Simulation summary

Calculations on fcc Cu Σ5 (001) twist grain boundary containing Hf (one solute atom per 0.64 nm²) with RPBE (remark: the same calculation in r2SCAN missed its lab check; may depend strongly on the coverage) yield a solute segregation energy to the lowest-energy site from a substitutional site in bulk Cu (negative if bound) of -0.63 eV.